{"formula": "Ge dangling bond back-bonded to three O atoms near the GeO₂/Ge(001) interface", "case": "3.6 Å into the amorphous GeO2 from interface 2", "xc": "DFT-HSE06", "remark": "one site in one model; this method missed its lab check", "0/-1 CTL with respect to the VBM of Ge [eV]": 0.61, "trap level depth E_c − E_t for the 0/-1 transition, relative to E_c of germanium [eV]": 0.06, "0/-1 CTL referenced to the VBM of amorphous GeO₂ [eV]": 3.89, "(0/-1) charge transition level below the CBM of amorphous GeO₂ [eV]": 1.30}